Relaxed structures from a DFT study of cyclo[CCH(O)CHCHCH] adsorbed on Cu(111)

They can include metastable forms and reference structures, such as a clean host or a free molecule. Learned potentials proposed many of the starting structures, and made any amorphous part.

A slab (C5Cu64H4O), relaxed in rev-vdW-DF2 with the first 32 atoms held:
74
Lattice="10.2041 0 0 -5.102 8.837 0 0 0 22.5" pbc="T T F"
Cu 1.276 0.736 6
Cu 3.826 0.736 6
Cu 6.378 0.736 6
Cu 8.929 0.736 6
Cu 0 2.946 6
Cu 2.551 2.946 6
Cu 5.102 2.946 6
Cu 7.653 2.946 6
Cu -1.276 5.155 6
Cu 1.275 5.155 6
Cu 3.826 5.155 6
Cu 6.378 5.155 6
Cu -2.551 7.364 6
Cu 0 7.364 6
Cu 2.551 7.364 6
Cu 5.102 7.364 6
Cu 0 0 8.083
Cu 2.551 0 8.083
Cu 5.102 0 8.083
Cu 7.653 0 8.083
Cu -1.276 2.209 8.083
Cu 1.275 2.209 8.083
Cu 3.826 2.209 8.083
Cu 6.378 2.209 8.083
Cu -2.551 4.418 8.083
Cu 0 4.418 8.083
Cu 2.551 4.418 8.083
Cu 5.102 4.418 8.083
Cu -3.827 6.628 8.083
Cu -1.276 6.628 8.083
Cu 1.276 6.628 8.083
Cu 3.826 6.628 8.083
Cu -0.032 1.5 10.135
Cu 2.519 1.494 10.136
Cu -1.304 3.696 10.141
Cu 3.8 3.687 10.136
Cu 6.357 3.689 10.145
Cu -2.571 5.907 10.146
Cu 5.08 5.905 10.146
Cu -3.855 8.127 10.134
Cu -1.307 8.111 10.119
Cu 5.09 1.456 10.165
Cu 7.602 1.471 10.189
Cu 1.238 3.734 10.182
Cu -0.019 5.926 10.196
Cu 2.525 5.897 10.16
Cu 1.259 8.101 10.181
Cu 3.792 8.115 10.157
Cu 1.231 0.768 12.205
Cu 3.727 0.777 12.18
Cu 8.935 0.769 12.201
Cu 5.092 2.938 12.182
Cu -0.036 2.974 12.209
Cu 2.524 2.96 12.191
Cu 7.626 2.95 12.214
Cu 3.875 5.115 12.177
Cu 6.368 5.15 12.217
Cu -1.327 5.159 12.199
Cu -2.629 7.372 12.192
Cu 2.653 7.368 12.203
Cu 5.12 7.381 12.19
Cu -0.18 7.452 12.228
Cu 6.384 0.705 12.342
Cu 1.242 5.164 12.31
O 2.083 6.275 13.767
C 0.51 8.216 13.886
H 5.163 1.431 14.603
C 1.295 7.105 14.603
C 5.725 0.499 14.698
H 0.507 6.483 15.095
C 2.02 7.815 15.716
C 6.675 0.251 15.787
H 2.713 7.315 16.39
H 6.956 0.997 16.531

A slab (C5Cu64H4O), relaxed in rev-vdW-DF2 with the first 32 atoms held:
74
Lattice="10.2041 0 0 -5.102 8.837 0 0 0 22.5" pbc="T T F"
Cu 1.276 0.736 6
Cu 3.826 0.736 6
Cu 6.378 0.736 6
Cu 8.929 0.736 6
Cu 0 2.946 6
Cu 2.551 2.946 6
Cu 5.102 2.946 6
Cu 7.653 2.946 6
Cu -1.276 5.155 6
Cu 1.275 5.155 6
Cu 3.826 5.155 6
Cu 6.378 5.155 6
Cu -2.551 7.364 6
Cu 0 7.364 6
Cu 2.551 7.364 6
Cu 5.102 7.364 6
Cu 0 0 8.083
Cu 2.551 0 8.083
Cu 5.102 0 8.083
Cu 7.653 0 8.083
Cu -1.276 2.209 8.083
Cu 1.275 2.209 8.083
Cu 3.826 2.209 8.083
Cu 6.378 2.209 8.083
Cu -2.551 4.418 8.083
Cu 0 4.418 8.083
Cu 2.551 4.418 8.083
Cu 5.102 4.418 8.083
Cu -3.827 6.628 8.083
Cu -1.276 6.628 8.083
Cu 1.276 6.628 8.083
Cu 3.826 6.628 8.083
Cu -0.024 1.495 10.138
Cu 2.533 1.5 10.145
Cu 7.625 1.477 10.124
Cu 1.254 3.708 10.14
Cu 2.512 5.904 10.137
Cu -3.854 8.122 10.138
Cu -1.292 8.12 10.137
Cu 3.791 8.105 10.132
Cu 5.093 1.507 10.182
Cu -1.306 3.706 10.159
Cu 3.826 3.691 10.184
Cu 6.349 3.711 10.163
Cu -2.569 5.904 10.163
Cu -0.065 5.889 10.197
Cu 5.092 5.903 10.162
Cu 1.242 8.121 10.153
Cu 7.683 2.896 12.116
Cu 6.356 0.694 12.235
Cu 8.931 0.728 12.173
Cu 1.253 0.776 12.21
Cu 3.797 0.77 12.196
Cu 0.002 2.96 12.189
Cu 2.519 2.982 12.214
Cu 1.22 5.176 12.218
Cu 3.767 5.208 12.201
Cu 6.333 5.274 12.247
Cu -0.041 7.381 12.209
Cu 2.514 7.375 12.209
Cu 5.056 7.418 12.194
Cu -2.572 7.458 12.156
Cu 5.041 3.021 12.309
Cu -1.351 5.162 12.432
O 6.458 2.623 13.695
C -2.69 4.884 13.925
C 7.062 3.562 14.586
H -2.907 6.944 14.688
C -3.124 5.877 14.789
H 7.985 3.098 15.007
C 6.217 3.985 15.756
C 6.289 5.327 15.887
H 5.702 3.277 16.405
H 5.83 5.929 16.671

A slab (C5Cu64H4O), relaxed in rev-vdW-DF2 with the first 32 atoms held:
74
Lattice="10.2041 0 0 -5.102 8.837 0 0 0 22.5" pbc="T T F"
Cu 1.276 0.736 6
Cu 3.826 0.736 6
Cu 6.378 0.736 6
Cu 8.929 0.736 6
Cu 0 2.946 6
Cu 2.551 2.946 6
Cu 5.102 2.946 6
Cu 7.653 2.946 6
Cu -1.276 5.155 6
Cu 1.275 5.155 6
Cu 3.826 5.155 6
Cu 6.378 5.155 6
Cu -2.551 7.364 6
Cu 0 7.364 6
Cu 2.551 7.364 6
Cu 5.102 7.364 6
Cu 0 0 8.083
Cu 2.551 0 8.083
Cu 5.102 0 8.083
Cu 7.653 0 8.083
Cu -1.276 2.209 8.083
Cu 1.275 2.209 8.083
Cu 3.826 2.209 8.083
Cu 6.378 2.209 8.083
Cu -2.551 4.418 8.083
Cu 0 4.418 8.083
Cu 2.551 4.418 8.083
Cu 5.102 4.418 8.083
Cu -3.827 6.628 8.083
Cu -1.276 6.628 8.083
Cu 1.276 6.628 8.083
Cu 3.826 6.628 8.083
Cu 2.525 1.488 10.143
Cu 1.259 3.689 10.132
Cu -2.573 5.909 10.146
Cu -0.016 5.901 10.132
Cu 2.528 5.902 10.133
Cu 5.073 5.91 10.138
Cu -3.853 8.126 10.143
Cu -1.295 8.12 10.143
Cu 1.243 8.111 10.121
Cu -0.055 1.48 10.188
Cu 5.103 1.486 10.193
Cu 7.62 1.501 10.18
Cu -1.306 3.695 10.155
Cu 3.831 3.674 10.181
Cu 6.344 3.702 10.158
Cu 3.785 8.144 10.165
Cu 6.336 0.592 12.238
Cu 3.778 0.746 12.196
Cu 1.237 0.767 12.212
Cu 0.002 2.995 12.201
Cu 2.527 2.961 12.211
Cu 7.674 3.086 12.195
Cu -1.284 5.219 12.192
Cu 1.249 5.16 12.202
Cu 3.795 5.183 12.193
Cu 6.342 5.271 12.184
Cu -0.06 7.345 12.189
Cu 2.508 7.314 12.175
Cu -2.589 7.412 12.213
Cu 5.06 7.411 12.185
Cu 8.876 0.816 12.342
Cu 5.064 2.961 12.307
O 6.446 3.173 13.766
C 7.338 0.84 13.894
C 6.79 2.086 14.606
H 3.788 8.257 14.605
C 8.376 0.381 14.693
H 5.869 1.722 15.124
C 7.791 2.369 15.696
C 8.662 1.338 15.767
H 7.724 3.23 16.359
H 9.459 1.211 16.499

A slab (C5Cu64H4O), relaxed in rev-vdW-DF2 with the first 32 atoms held:
74
Lattice="10.2041 0 0 -5.102 8.837 0 0 0 22.5" pbc="T T F"
Cu 1.276 0.736 6
Cu 3.826 0.736 6
Cu 6.378 0.736 6
Cu 8.929 0.736 6
Cu 0 2.946 6
Cu 2.551 2.946 6
Cu 5.102 2.946 6
Cu 7.653 2.946 6
Cu -1.276 5.155 6
Cu 1.275 5.155 6
Cu 3.826 5.155 6
Cu 6.378 5.155 6
Cu -2.551 7.364 6
Cu 0 7.364 6
Cu 2.551 7.364 6
Cu 5.102 7.364 6
Cu 0 0 8.083
Cu 2.551 0 8.083
Cu 5.102 0 8.083
Cu 7.653 0 8.083
Cu -1.276 2.209 8.083
Cu 1.275 2.209 8.083
Cu 3.826 2.209 8.083
Cu 6.378 2.209 8.083
Cu -2.551 4.418 8.083
Cu 0 4.418 8.083
Cu 2.551 4.418 8.083
Cu 5.102 4.418 8.083
Cu -3.827 6.628 8.083
Cu -1.276 6.628 8.083
Cu 1.276 6.628 8.083
Cu 3.826 6.628 8.083
Cu -0.025 1.487 10.142
Cu 2.527 1.491 10.14
Cu 5.064 1.488 10.132
Cu 7.613 1.485 10.135
Cu -1.305 3.691 10.142
Cu 1.257 3.698 10.148
Cu -2.569 5.914 10.145
Cu -0.022 5.91 10.139
Cu 1.238 8.119 10.135
Cu 3.8 8.111 10.138
Cu 3.804 3.725 10.186
Cu 6.352 3.704 10.157
Cu 2.554 5.91 10.17
Cu 5.099 5.9 10.19
Cu -3.86 8.104 10.186
Cu -1.341 8.106 10.181
Cu 1.25 0.792 12.195
Cu 3.782 0.752 12.207
Cu 6.321 0.76 12.207
Cu 8.886 0.788 12.181
Cu 5.081 2.934 12.198
Cu 7.648 2.911 12.204
Cu -0.008 2.959 12.213
Cu 2.533 2.966 12.213
Cu -1.237 5.135 12.178
Cu 6.496 5.069 12.235
Cu 1.256 5.171 12.193
Cu -0.047 7.385 12.187
Cu 2.448 7.427 12.184
Cu 5.022 7.478 12.201
Cu 3.823 5.144 12.302
Cu -2.623 7.377 12.337
O 4.297 6.463 13.754
C -3.438 6.072 13.889
C 5.408 6.206 14.598
H -1.437 6.694 14.621
C -2.527 6.725 14.706
H 5.26 5.218 15.099
C 5.657 7.197 15.704
C -3.219 7.437 15.784
H 4.874 7.556 16.37
H -2.716 8.054 16.528

A slab (C5Cu64H4O), relaxed in rev-vdW-DF2 with the first 32 atoms held:
74
Lattice="10.2041 0 0 -5.102 8.837 0 0 0 22.5" pbc="T T F"
Cu 1.276 0.736 6
Cu 3.826 0.736 6
Cu 6.378 0.736 6
Cu 8.929 0.736 6
Cu 0 2.946 6
Cu 2.551 2.946 6
Cu 5.102 2.946 6
Cu 7.653 2.946 6
Cu -1.276 5.155 6
Cu 1.275 5.155 6
Cu 3.826 5.155 6
Cu 6.378 5.155 6
Cu -2.551 7.364 6
Cu 0 7.364 6
Cu 2.551 7.364 6
Cu 5.102 7.364 6
Cu 0 0 8.083
Cu 2.551 0 8.083
Cu 5.102 0 8.083
Cu 7.653 0 8.083
Cu -1.276 2.209 8.083
Cu 1.275 2.209 8.083
Cu 3.826 2.209 8.083
Cu 6.378 2.209 8.083
Cu -2.551 4.418 8.083
Cu 0 4.418 8.083
Cu 2.551 4.418 8.083
Cu 5.102 4.418 8.083
Cu -3.827 6.628 8.083
Cu -1.276 6.628 8.083
Cu 1.276 6.628 8.083
Cu 3.826 6.628 8.083
Cu 5.084 1.489 10.145
Cu -1.299 3.698 10.136
Cu 6.342 3.689 10.136
Cu -2.589 5.907 10.129
Cu -0.022 5.911 10.149
Cu 5.069 5.901 10.126
Cu -3.854 8.122 10.129
Cu -1.3 8.121 10.141
Cu 1.259 8.129 10.149
Cu -0.025 1.499 10.171
Cu 2.505 1.492 10.192
Cu 7.664 1.477 10.194
Cu 1.266 3.706 10.156
Cu 3.774 3.676 10.186
Cu 2.526 5.911 10.15
Cu 3.805 8.144 10.169
Cu -0.082 3.083 12.147
Cu 1.245 0.668 12.227
Cu 3.82 0.745 12.198
Cu 6.373 0.766 12.22
Cu 5.07 2.957 12.214
Cu 7.597 2.99 12.201
Cu -1.34 5.223 12.184
Cu 3.795 5.178 12.196
Cu 6.338 5.165 12.198
Cu 1.251 5.261 12.207
Cu 5.067 7.318 12.154
Cu -2.565 7.368 12.182
Cu -0.025 7.409 12.215
Cu 2.53 7.412 12.205
Cu 2.536 2.952 12.326
Cu 8.947 0.781 12.433
O 1.125 3.204 13.747
C 0.085 0.931 13.935
C 0.547 2.236 14.612
H 5.355 7.696 14.684
C -4.61 8.759 14.793
H -0.379 2.679 15.057
C 1.389 1.79 15.774
C 1.29 0.447 15.896
H 1.914 2.482 16.431
H -3.368 8.668 16.678
